First-principles data

crystal & system & method & remark & zinc-67 quadrupolar coupling C_Q [MHz] \\
\hline
amorphous InGaZnO4 with a low mass density of 5.53 g cm⁻³ & Zn atom (bonded to 4 O; 3.43 Å from the defect) at an O vacancy holding one H (charge +1; as H on metal; the missing O was bonded to 1 Ga and 3 Zn; nearest metals Ga at 1.9 Å, Zn at 2.1 Å, Zn at 2.7 Å, Zn at 3.3 Å and Zn at 3.4 Å) & LAK on r2SCAN geometries & such values missed their lab check; a learned potential made the glass; the sign means little, as η is near 1 & -25.3 \\